{"compound": "GeSiS2Se2", "space_group": "P1", "system": "P1 order with 67% unlike pairs", "method": "optB88-vdW", "remark": "doubtful: it includes the strain energy of another functional's geometry", "energy difference ΔE with respect to the C2 arrangement having 67% dissimilar-atom pairs [meV atom⁻¹]": 1.002}